isolated neutral In–Hg atom pair, positive sign corresponds to δ+ on Hg, lowest electronic state obtained
functional: scalar-relativistic r2SCAN
dipole moment (1.5 Å apart): 0.04 D
dipole moment (1.6 Å apart): 0.17 D
dipole moment (1.8 Å apart): 0.29 D
dipole moment (2 Å apart): 0.31 D
dipole moment (2.2 Å apart): 0.29 D
dipole moment (2.4 Å apart): 0.25 D

gas-phase reaction AlF3(C2H4) → AlF3 + C2H4
functional: CCSD(T)//PBE0-D3(BJ)
bond dissociation enthalpy at 298 K: 62.4 kJ/mol

an isolated pair of neutral C and Sb atoms, lowest electronic state found, relative to the separate atoms
functional: scalar-relativistic CCSD(T)
remark: not checked against measurements
interaction energy (1.8 Å apart): -3.089 eV

carbon (Fd-3m, no. 227), point defect C_i, charge -1, spin 1/2, about C2v symmetry, nucleus: C with 4 C at 1.50 to 1.55 Å, 3.53 Å from the atom with the most spin, mean of 4 alike
functional: PBEsol on HSE06 geometries
isotropic ¹³C hyperfine coupling a: 11.5 MHz
axial ¹³C hyperfine coupling b (A∥ = a + 2b): 1.08 MHz
net spin on the atom (in its Voronoi cell): 0.008 electrons

perovskite modification of LaAlO3, (001)-oriented film under -1% biaxial strain, space group I4/mcm, pseudocubic axes with a ≤ b, single domain, 0 K, constant strain
functional: LDA
remark: not checked against measurements
permittivity between fields of ±1 MV/cm (normal to the film): 25.8
polarization induced by 1 MV/cm (normal to the film): 2.20 μC/cm²
energy density stored at 1 MV/cm (normal to the film): 1.12 J/cm³

reactant complex of the gas-phase reaction Ru(acac)2(CO) + SiH3OH → RuH(OSiH3)(acac)2(CO), singlet; second reactant: a molecular model of a lone silanol, in its smallest model; surface modeled: silica; acac: acetylacetonate
functional: ωB97M-V//ωB97X-D3(BJ)
remark: not checked against measurements
enthalpy at 298 K relative to the separated reactants: -100.1 kJ/mol

NH2/NH-terminated amorphous Si3N4 (4.3 NH2/nm², 4.3 NH/nm²), reaction N-H* + Ru(PhEt)(Et-chd) → N-Ru(Et-chd)(PhEt·H)* (Ru(PhEt)(Et-chd) = (1-ethyl-1,4-cyclohexadiene)(ethylbenzene)ruthenium) at a full inhibitor layer of acetylacetone (enol) (bound by Hacac + NH2* → C5H7O2* + NH3; 3.4 per nm²), 1.16 nm² supercell, gas pressure 10 Pa
functional: transition-state theory on HSE06-D3(BJ)//r2SCAN+rVV10
remark: not checked against measurements; crowded by its periodic images; from a constrained structure, not a true saddle; its edge-sharing tetrahedra may be unusually reactive; one patch of a glass that a learned potential made; the slab has a lower form; with estimated vibrations
log10 of the rate constant of the reaction from the adsorbed state in s⁻¹ (250 °C): -69.8

monoclinic HfO2 (P21/c), interstitial Ag, net spin 1 μB at charge 0 and 0 μB at charge -1
functional: HISS
remark: one charge is never the lowest (negative U)
mass-weighted displacement ΔQ between the charge states (0/-1): 6.06 amu^½ Å
largest displacement of an atom between the charge states (0/-1): 0.65 Å

(110) face of silicon capped with hydrogen atoms, reaction BH3(g) + H* → BH2* + H2(g) (exchange with a surface group; the two bonds swap partners) at a surface Si atom, 1.25 nm² surface cell
functional: RPBE//r2SCAN+rVV10
remark: not checked against measurements
adsorption energy before reaction (negative if bound): -0.43 eV
reaction energy (from the separated reactants to the separated products): 0.21 eV
reaction energy (from the separated reactants to the adsorbed products, before desorption): 0.23 eV
desorption energy of the gaseous product: -0.02 eV

polar orthorhombic (Pca21) Hf0.5Zr0.5O2 with Yb on 12.5% of the cation sites and compensating vacancies on 3.12% of the O sites, cell and ions relaxed to zero stress, single Hf14Zr14Yb4O62 SQS cell
functional: LDA
mean static permittivity (at fixed strain): 25.0
static permittivity along the long axis a (at fixed strain): 20.7
static permittivity along b (at fixed strain): 24.8
static permittivity along the polar axis c (at fixed strain): 29.3

gas-phase ion-pair formation e⁻ + AlMe2(NH2) → AlMe2⁺ + NH2⁻ + e⁻
functional: CCSD(T)//ωB97X-D3(BJ)
remark: not checked against measurements
thermochemical threshold energy at 0 K: 10.16 eV

gaseous TaCl2(OEt), name: dichloro(ethoxo)tantalum
functional: ωB97X-D3(BJ)
Ta-Cl distance (center to ligand): 2.278 Å
Ta-O distance: 1.821 Å
Cl-Ta-Cl angle: 123 degrees
smallest Cl-Ta-O angle: 118 degrees
largest Cl-Ta-O angle: 119 degrees

amorphous Ta2O5 surface with an OH density of 4.7 nm⁻², bis(ethylcyclopentadienyl)ruthenium adsorbed on a full inhibitor layer of butylphosphonic acid (bound by BuPO3H2 + OH* → PC4H10O3* + H2O; 4.7 per nm²), 1.27 nm² supercell, gas pressure 10 Pa
functional: transition-state theory on rev-vdW-DF2//r2SCAN+rVV10
remark: not checked against measurements; one patch of a glass that a learned potential made; the slab has a lower form; with estimated vibrations
log10 of the equilibrium fractional coverage by the intact molecule, ignoring reactions (250 °C): -9.2

alpha-cobalt metal, point defect W_Co
functional: RPBE
remark: this method missed its lab check
relaxation volume: 3.7 Å³
slope of the formation energy with tensile biaxial strain in the (001) plane: -78 meV/%
slope of the formation energy with tensile strain under uniaxial stress along [100]: -22 meV/%

elemental ruthenium (P63/mmc, no. 194), free-standing (0001) nanofilm (thickness 0.43 nm), thickness of 2 atomic planes
functional: PBEsol on rescaled r2SCAN geometries
remark: not checked against measurements
excess energy over the bulk crystal (0 K): 1.146 eV/atom
excess energy per nominal surface area (0 K): 2.92 J/m²

OH-terminated amorphous SiO2 (4.1 OH nm⁻²), Hf atom (in C7H11HfN; bonded to N and 5 C, and to 2 O of the surface) of the adsorbed product of the step O-H* + O-Hf(C5H5)(NMe2)2* → (O)2Hf(C5H5)(NMe2)* + HNMe2 (earlier: HfCp(NMe2)3 binds at O-H and loses NMe2 as HNMe2), adsorption density 0.69 nm⁻²
functional: HSE06 ΔSCF on r2SCAN+rVV10 geometries
remark: its lab check passed, but had no case like this; one small patch, and a learned potential made the glass; the surface is metastable, as it has a lower form; its calibration, in a metal, may not carry over; the product may have lower forms; less sure for a transition metal in a compound
core-level Hf 4f7/2 binding energy (from the vacuum level of the adsorbate-free surface, calibrated to one measured line): 22.40 eV

intermediate in the aqueous cleavage of the Si-O bond of Si(OSiH3)2(CH3)-OSiH3 (a cluster model of a low-k organosilicate) by H2O2 (keeping its O-O bond), 3 further explicit waters, etchant at 1 mol/L, associative path; at this point: adduct
functional: ωB97M-V/SMD//B3LYP-D4
Si-O Wiberg bond order (bond to the leaving group): 0.62
intrinsic atomic orbital charge on the central Si: 1.75 e
intrinsic atomic orbital charge on the leaving O: -0.97 e

beta-gallia, point defect Cl_O, 3-fold O site (2 Ga_oct neighbors), q = +1, no phonon-carrier scattering, n_def = 1e20 cm⁻³, isotropic average
functional: HSE06 (partly with r2SCAN force constants) + T-matrix and Boltzmann transport
remark: the same calculation in r2SCAN missed its lab check on dopants that give free carriers; the defect's scattering is probably a little low
lattice thermal conductivity at 200 K: 23.4 W/(m K)
lattice thermal conductivity at 400 K: 10.8 W/(m K)
lattice thermal conductivity at 600 K: 7.21 W/(m K)

polar orthorhombic (Pca21) Hf0.5Zr0.5O2 with Cr on 6.25% of the cation sites and compensating vacancies on 1.56% of the O sites, stress-free, one quasi-random Hf15Zr15Cr2O63 cell, uniform polarization reversal with oxygen crossing the cation planes, through Pbcm
functional: r2SCAN
remark: the same calculation in r2SCAN+rVV10 missed its lab check; real films switch at far lower fields
intrinsic coercive field from the path's steepest slope (forward): 21.0 MV/cm
intrinsic coercive field from the path's steepest slope (backward): 17.5 MV/cm

gas-phase reaction Si(CH3)3(N(CH3)2) + cyclo[OSiH2OSiH2] → Si(CH3)3(OSiH2OSiH2N(CH3)2), second reactant: a molecular model of a siloxane ring of two Si; surface modeled: silica
functional: ωB97M-V//ωB97X-D3(BJ)
Eckart tunneling factor at the highest transition state (100 °C): 1
Eckart tunneling factor at the highest transition state (200 °C): 1
Eckart tunneling factor at the highest transition state (300 °C): 1
Eckart tunneling factor at the highest transition state (400 °C): 1

β-nickel monoaluminide, point defect Ir_Al
functional: r2SCAN
remark: not checked against measurements
relaxation volume: 1.8 Å³
slope of the formation energy with tensile biaxial strain in the (001) plane: -15 meV/%
slope of the formation energy with tensile strain under uniaxial stress along [100]: -4 meV/%

low-density amorphous InGaZnO4 (mass density 5.53 g/cm³) containing an O_i defect, εF at the CBM, chemical potential from ½O2, site with a peroxo group for q = 0, binding Ga (1.87 Å) and Zn (1.95 Å) through one O, and two Zn (1.96, 2.19 Å) through the other
functional: DD-PBE0
remark: a learned potential made the glass; not checked against measurements, and a related check on crystals missed; one site in one model; includes a lasting rearrangement of the glass
formation energy (charge 0): 1.12 eV

gaseous Ta(SH)2⁻, triplet, anion of: bis(sulfanyl)tantalum
functional: ωB97X-D3(BJ)
remark: a ground state's spin is unsure
Hirshfeld charge on the Ta atom: -0.32 e
Hirshfeld charge on each sulfanyl ligand: -0.34 e
Hirshfeld spin population on the Ta atom: 1.95
Hirshfeld spin population on each sulfanyl ligand: 0.03

wz-AlN:Mg,Si with 25% Mg and 25% Si as percentages of all cation sites, cell and ions relaxed to zero stress, single Al24Mg12Si12N48 SQS cell
functional: r2SCAN
static permittivity perpendicular to c (at fixed strain): 8.28
static permittivity along c (at fixed strain): 9.47

isolated neutral Li–Os atom pair, ΔE = E_pair − ΣE_atom, lowest electronic state identified
functional: scalar-relativistic PBE0
remark: not checked against measurements
interaction energy (0.4 Å apart): 710.3 eV
interaction energy (0.45 Å apart): 508.4 eV
interaction energy (0.5 Å apart): 370.5 eV
interaction energy (0.6 Å apart): 207.0 eV

amorphous In-Ga-Zn oxide (In:Ga:Zn = 1:3:2), O atom (bonded to 1 In and 2 Zn; 2.82 Å from the defect) at interstitial H (charge -1; as a hydroxyl; nearest metals Zn at 2.6 Å, In at 2.6 Å, In at 2.7 Å, Ga at 3.0 Å and Ga at 3.1 Å)
functional: HSE06 on r2SCAN geometries
remark: such values missed their lab check; a learned potential made the glass; metals trap two of the electrons, and in HSE06 such forms are almost never as stable as charge +1
quadrupole coupling C_Q of ¹⁷O: 6.08 MHz

a-In–Ga–Zn–O with cation ratio In:Ga:Zn = 1:1:4, O atom (bonded to 1 In, 1 Ga and 2 Zn; 2.85 Å from the defect) at interstitial H (charge +1; as a hydroxyl; nearest metals Zn at 2.3 Å, Ga at 2.4 Å, Ga at 2.7 Å, Zn at 2.8 Å and Zn at 3.2 Å)
functional: HSE06 on r2SCAN geometries
remark: such values missed their lab check; a learned potential made the glass; includes a lasting rearrangement of the glass
quadrupole coupling C_Q of ¹⁷O: -2.48 MHz

interstitial C at the asymmetric 61.9° grain boundary (1 -5 5)/(-7 -1 1) (Σ17) in bcc Mo, site ranked 27 of 64 from the most stable by a learned potential, 0.71 solute atoms per nm²
functional: RPBE
remark: not checked against measurements
segregation energy from its most stable site in bulk Mo (negative if bound): -0.81 eV

B2H6/C54-TiSi2(001), clean surface, molecular adsorption, coverage 0.64 nm⁻²
functional: r2SCAN+rVV10
remark: not checked against measurements; the thin slab distorts; the surface is metastable, as it has a lower form; at best metastable, as a reacted form is lower in r2SCAN+rVV10
adsorption energy (negative if bound): -0.66 eV

amorphous In-Ga-Zn oxide (In:Ga:Zn = 4:1:1), In atom (neighbours O at 2.05, 2.06, 2.06 and 2.32 Å; H at 2.35 Å; nearest metal Ga at 3.15 Å; 2.35 Å from the defect) at an O vacancy holding one H (charge 0; as H on metal; the missing O was bonded to 3 In and 1 Ga; nearest metals In at 2.1 Å, In at 2.4 Å, Ga at 2.6 Å, In at 3.0 Å and In at 3.0 Å)
functional: r2SCAN
remark: not checked against measurements; a learned potential made the glass; this method's Ga and In couplings were 30 to 70% too small in two measured radicals; the isotropic part lacks core polarization; this form is never the stable one in HSE06
isotropic ¹¹⁵In hyperfine coupling: 312 MHz
principal ¹¹⁵In hyperfine value (smallest in size): 270 MHz
principal ¹¹⁵In hyperfine value (middle in size): 275 MHz
principal ¹¹⁵In hyperfine value (largest in size): 389 MHz

cobalt at a Σ5 (001) twist grain boundary in face-centered cubic rhodium, 1.38 solute atoms/nm²
functional: PBEsol
remark: the same calculation in r2SCAN missed its lab check
segregation energy from its most stable site in bulk Rh (negative if bound) (most stable site): -0.14 eV

gas-phase dissociation Zr(NEt2)2 → Zr(NEt2) + NEt2
functional: B2GP-PLYP-D3(BJ)//ωB97X-D3(BJ)
remark: not checked against measurements; a ground state's spin is unsure
bond dissociation energy at 0 K: 3.91 eV